[r²SCAN] LaYCdZn (P4mm): volume = 26.2 Å^3/atom
[HSE03] Sc2TiZn3 (Cmmm): total magnetic moment per atom = 0.19 Bohr magnetons per atom
[LDA] ordered Ba0.8Sr0.2Te (R-3m) (remark: doubtful: it includes the strain energy of another functional's geometry): formation energy from the elements = -1.85 eV atom⁻¹
[r²SCAN] Zr2VTa (R-3m) (remark: not the ground state): electronic density of states near the Fermi level (within about 0.4 eV) = 1.384 states/eV per atom, DOS spin polarization near EF = -0.56 %, maximum site-projected spin moment = 2.425 Bohr magnetons